DFT results

rhombohedral Nb₃Mo₃AgAl [R3]
functional: PET-MAD-S 1.6 (machine-learned potential)
incompressibility: 163 GPa

orthorhombic RuSn₃Pb₅ [Amm2]
functional: MACE-MPA-0 (machine-learned potential)
incompressibility: 45 GPa

PtPd2Au [C2/m]
functional: PET-OMat-S (machine-learned potential)
incompressibility: 175 GPa

orthorhombic Co₄Ni₅Pt [Amm2]
functional: PET-OMat-S (machine-learned potential)
incompressibility: 192 GPa

monoclinic InGaAl₈As₈Sb₂ [C2]
functional: PET-OMAD-S (machine-learned potential)
incompressibility: 62 GPa

tetragonal magnesium scandium selenide [P-42m]
functional: r²SCAN
incompressibility: 29 GPa

hexagonal TiNbGaC [P6₃mc]
functional: PBEsol
incompressibility: 175 GPa

tetragonal TiMo₂Al₂ [P4/mbm]
functional: PBEsol
incompressibility: 177 GPa

VFe2Pd4Pt2 [C2/m]
functional: MACE-MPA-0 (machine-learned potential)
incompressibility: 183 GPa

monoclinic YNiZn₃ [P2₁/m]
functional: r²SCAN
incompressibility: 89 GPa

tetragonal CoCu₅Al [I4mm]
functional: SevenNet-0 (machine-learned potential)
incompressibility: 155 GPa

trigonal ZrNbCAs [P-3m1]
functional: PBEsol
incompressibility: 198 GPa

hexagonal Pd₂Ag₇ [P-62m]
functional: PET-OMAD-S (machine-learned potential)
incompressibility: 126 GPa

cubic NiAlP [F-43m]
functional: MACE-MPA-0 (machine-learned potential)
incompressibility: 134 GPa

HfFe5 [F-43m]
functional: PET-OMat-S (machine-learned potential)
incompressibility: 160 GPa

MgSc2B6 [P6/mmm]
functional: PET-MAD-S 1.6 (machine-learned potential)
incompressibility: 151 GPa